## single Si atom adsorbed on the (100) surface (Rh/Si termination) of B20-structured RhSi, unreconstructed surface, lowest-energy termination
DFT-r2SCAN results
remark: this method missed its lab check on pure metals' adatoms
energy barrier to surface migration in the faster of two mutually perpendicular directions: 0.49 eV
activation energy of diffusion, formation plus migration (along the faster of two perpendicular surface axes, stoichiometric crystal at 300 °C): 1.68 eV
barrier height for defect migration along the slower of two perpendicular surface axes: 0.65 eV
activation energy of diffusion, formation plus migration (along the slower of two perpendicular surface axes, stoichiometric crystal at 300 °C): 1.84 eV
migration barrier counted from the lowest metastable state on its path (along the slower of two perpendicular surface axes): 0.49 eV

## iridium (Ir), diffusion of the Ta_Ir-V_Ir complex, path: the lowest for long-range travel
DFT-PBEsol results
E_mig: 2.72 eV

## rutile germanium dioxide in P4₂/mnm, no. 136, F interstitial migration, path: the lowest for long-range travel along one line, charge +1
DFT-HSE06 results
remark: not checked against measurements
E_mig: 1.86 eV

## dititanium nitride (Ti₂N) in P4₂/mnm, no. 136, Mo interstitial migration
RPBE on r²SCAN geometries results
remark: not checked against measurements; a lower, disordered structure isn't counted
migration barrier Em (∥ [001]): 0.34 eV
barrier to long-range 3D migration: 0.73 eV
dissolution energy of Mo at the rate-limiting saddle point (reference: bulk molybdenum): 6.19 eV

## tungsten (W) in Im3̄m, no. 229, vacancy-mediated migration of Ti, occupying the W lattice site, associated with a missing W atom
PBEsol on r²SCAN geometries results
remark: not checked against measurements
barrier to long-range 3D migration: 1.84 eV
peak energy of the highest impurity–vacancy exchange step, measured from the most strongly bound impurity–vacancy pair: 1.36 eV
solute–vacancy binding energy (positive = attractive): -0.08 eV

## Ta₄N₅ in I4/m, no. 87, Ag interstitial migration
HSE06 on r²SCAN geometries results
remark: not checked against measurements; a lower path may be missing; a hybrid on so coarse a k-mesh is unreliable in a metal
migration barrier Em (∥ [001]): 4.01 eV

## anatase (titanium dioxide), Li interstitial migration, path: the lowest for long-range travel, charge +1
DFT-HSE06 results
remark: not checked against measurements
E_mig: 0.58 eV
migration volume (positive if pressure raises the barrier): 0.6 Å³
strain derivative of the migration barrier for biaxial strain in the (001) plane (tensile positive): 17 meV/%
minimum strain derivative of the migration barrier over orientations, uniaxial stress along [100] (tensile strain positive): -42 meV/%
maximum strain derivative of the migration barrier over orientations, uniaxial stress along [100] (tensile strain positive): 56 meV/%

## adatom in the Mo/bcc-Mo(111) system, unreconstructed
DFT-PBEsol results
remark: the same calculation in r2SCAN missed its lab check; this ideal face wouldn't be stable in equilibrium
energy barrier to migration: 2.12 eV

## diffusion of the Si self-interstitial along the (131) twin boundary in C54 TiSi2, axes labelled shortest to longest as a, b, c
RPBE results
remark: not checked against measurements
ΔEm ([101̄]): 0.55 eV
in-plane migration barrier perpendicular to [101̄]: 0.55 eV
migration barrier along the easiest direction, referenced to bulk: 0.47 eV
migration barrier in the easiest direction minus the bulk's, plus the segregation energy: 0.22 eV

## diamond-cubic Ge in Fd-3m, Ca migration by the interstitial mechanism, path: the lowest for long-range travel, charge +2
DFT-PBEsol results
E_mig: 1.34 eV

## ZrB2 in P6/mmm, Co migration by the interstitial mechanism
DFT-r2SCAN results
remark: not checked against measurements
barrier to migration parallel to the (001) plane: 1.58 eV
barrier to long-range 3D migration: 1.81 eV
ΔE (true interstitial − most stable form, on a host atom's site): 0.89 eV
migration barrier for purely interstitial diffusion, without occupying a host lattice site: 0.69 eV

## diffusion of the W vacancy along the coincidence interface of tetragonal WSi2(110) with N-terminated TiN(111), near-coincidence 4:9 cell, rotated through 0.2°, TiN layer under 1.2% and 0.4% in-plane strain
RPBE results
remark: the same calculation in r2SCAN missed its lab check; an idealized interface
ΔEm ([1̄11]): 4.15 eV
in-plane migration barrier perpendicular to [1̄11]: 6.52 eV
migration barrier along the easiest direction, referenced to bulk: -1.60 eV
migration barrier in the easiest direction minus the bulk's, plus the segregation energy: -4.09 eV

## Al3Zr in I4/mmm, Zr on Al's site paired with one Al vacancy, D023 structure
RPBE results
remark: the same calculation in r2SCAN missed its lab check on diffusion in compounds
migration barrier in the basal plane: 1.17 eV
basal-plane diffusion activation energy Q, E_f + Em, stoichiometric composition at 300 °C: 3.87 eV
in-plane (basal) migration barrier Em (reference: lowest metastable intermediate on the path): 1.10 eV

## Ca surface vacancy on Al₄Ca(001) (I4/mmm, Ca-terminated), unreconstructed surface, lowest-energy termination
RPBE results
remark: the same calculation in r2SCAN missed its lab check on pure metals' adatoms; uses lower magnetic states in which it wasn't relaxed; this ideal face wouldn't be stable in equilibrium
energy barrier to migration: 1.32 eV

## diffusion of the interstitial H along the (011) twin boundary in MnP-type NiSi
RPBE results
remark: not checked against measurements
ΔEm ([100]): 0.42 eV
ΔEm ([011̄]): 0.42 eV
migration barrier along the easiest direction, referenced to bulk: 0.16 eV
migration barrier in the easiest direction minus the bulk's, plus the segregation energy: 0.05 eV

## the Si adatom on Hf/Si-terminated FeB-type HfSi(001), ideal cut, lowest-energy termination
DFT-r2SCAN results
remark: this method missed its lab check on pure metals' adatoms; a lower path may exist; this ideal face wouldn't be stable in equilibrium
migration barrier across [010]: 1.93 eV

## ordered Hf₀.₅Zr₀.₅O₂ in Pc, no. 7, C interstitial migration, an ordered alloy, path: the lowest for long-range travel along one line, charge -2
DFT-PBEsol results
remark: not checked against measurements
E_mig: 1.34 eV

## niobium nitride (NbN) in P6̄m2, no. 187, vacancy-mediated migration of W, occupying the Nb lattice site, associated with a missing Nb atom
DFT-r2SCAN results
remark: not checked against measurements; activation energies built on it missed their lab check
migration barrier Em (∥ [001]): 3.26 eV
upper limit on the migration energy for diffusion in all three dimensions: 4.03 eV
peak energy of the highest impurity–vacancy exchange step, measured from the most strongly bound impurity–vacancy pair: 2.22 eV

## Al in Fm-3m, Zn migration by the vacancy mechanism, path: the lowest for long-range travel, on Al's site, paired with a vacancy of Al
RPBE results
E_mig: 0.57 eV

## scandium trialuminide (Al₃Sc) in Pm3̄m, no. 221, vacancy-mediated migration of In, occupying the Al lattice site, associated with a missing Al atom
optB86b-vdW on r²SCAN geometries results
remark: not checked against measurements; activation energies built on it missed their lab check
barrier to long-range 3D migration: 0.99 eV
peak energy of the highest impurity–vacancy exchange step, measured from the most strongly bound impurity–vacancy pair: 0.79 eV

## bcc tantalum, C interstitial migration, path: the lowest for long-range travel
RPBE results
E_mig: 1.53 eV

## aluminum arsenide (AlAs), H interstitial migration, path: the lowest for long-range travel, charge -1
DFT-HSE06 results
remark: not checked against measurements
E_mig: 1.28 eV
migration volume (positive if pressure raises the barrier): 2.2 Å³
lowest slope of migration energy vs. tensile biaxial strain in the (001) plane among hop orientations: -114 meV/%
highest slope of migration energy vs. tensile biaxial strain in the (001) plane among hop orientations: 41 meV/%
minimum strain derivative of the migration barrier over orientations, uniaxial stress along [110] (tensile strain positive): -129 meV/%
maximum strain derivative of the migration barrier over orientations, uniaxial stress along [110] (tensile strain positive): 20 meV/%

## ZrN in Fm-3m, Ag migration by the interstitial mechanism
PBEsol on r²SCAN geometries results
remark: not checked against measurements
barrier to long-range 3D migration: 1.37 eV
dissolution energy of Ag at the rate-limiting saddle point (reference: bulk silver): 11.66 eV
ΔE (true interstitial − most stable form, on a host atom's site): 0.84 eV
migration barrier for purely interstitial diffusion, without occupying a host lattice site: 0.53 eV

## diffusion of the interstitial H along the Σ7 (321)[-111] symmetric tilt grain boundary in diamond-cubic Si, charge 0
DFT-HSE06 results
remark: not checked against measurements
ΔEm ([1̄11]): 1.02 eV
ΔEm ([14̄5]): 1.02 eV
migration barrier along the easiest direction, referenced to bulk: 0.62 eV
migration barrier in the easiest direction minus the bulk's, plus the segregation energy: -0.44 eV

## Rh in Fm-3m, Si migration by the vacancy mechanism, on Rh's site, paired with a vacancy of Rh
DFT-r2SCAN results
remark: not checked against measurements
barrier to long-range 3D migration: 1.15 eV
peak energy of the highest impurity–vacancy exchange step, measured from the most strongly bound impurity–vacancy pair: 0.42 eV
solute–vacancy binding energy (positive = attractive): 0.11 eV

## tungsten mononitride (WN) in Pm3̄m, no. 221, Al interstitial migration
RPBE on r²SCAN geometries results
remark: not checked against measurements; a structure wasn't relaxed in its final electronic state
barrier to long-range 3D migration: 6.97 eV
dissolution energy of Al at the rate-limiting saddle point (reference: bulk aluminum): 5.68 eV

## trinickel silicide (Ni₃Si) in Pm3̄m, no. 221, Ni monovacancy (VNi)
DFT-PBEsol results
remark: the same calculation in r2SCAN missed its lab check on diffusion in compounds
E_mig: 1.16 eV
activation energy for diffusion (formation + migration), stoichiometric crystal at 300 °C: 2.74 eV

## Cu₂Al₃ in P3̄m1, no. 164, native Cu interstitial (Cuᵢ)
DFT-r2SCAN results
remark: this method missed its lab check on diffusion in compounds
migration barrier in the basal plane: 1.31 eV
basal-plane diffusion activation energy Q, E_f + Em, stoichiometric composition at 300 °C: 1.72 eV

## YSi in Cmcm, Si on Y's site paired with one Y vacancy
DFT-PBEsol results
remark: the same calculation in r2SCAN missed its lab check on diffusion in compounds; a lower path may exist
migration barrier along the a axis: 1.60 eV
diffusion activation energy Q along the a axis, defect formation plus migration, stoichiometric composition at 300 °C: 6.09 eV
migration energy along a, referenced to the lowest-energy metastable state on the migration path: 1.44 eV
Em along b: 1.67 eV
activation energy for diffusion along b (formation + migration), stoichiometric crystal at 300 °C: 6.16 eV
Em (∥ b) from the lowest metastable minimum on the path: 1.52 eV

## titanium nitride (TiN) in Fm3̄m, no. 225, vacancy-mediated migration of Au, occupying the N lattice site, associated with a missing N atom
PBEsol on r²SCAN geometries results
remark: not checked against measurements; activation energies built on it missed their lab check
barrier to long-range 3D migration: 3.49 eV
peak energy of the highest impurity–vacancy exchange step, measured from the most strongly bound impurity–vacancy pair: 2.27 eV

## tantalum carbide (TaC) in Fm3̄m, no. 225, Pt interstitial migration
DFT-r2SCAN results
remark: not checked against measurements
barrier to long-range 3D migration: 2.70 eV
dissolution energy of Pt at the rate-limiting saddle point (reference: bulk platinum): 11.43 eV
ΔE (true interstitial − most stable form, on a host atom's site): 0.78 eV
migration barrier for purely interstitial diffusion, without occupying a host lattice site: 1.93 eV

## TiAlN2 in I41/amd, Ru migration by the interstitial mechanism, an ordered alloy
optB86b-vdW on r²SCAN geometries results
remark: not checked against measurements
migration barrier Em (∥ [100]): 1.53 eV
barrier to long-range 3D migration: 1.62 eV
dissolution energy of Ru at the rate-limiting saddle point (reference: bulk ruthenium): 10.50 eV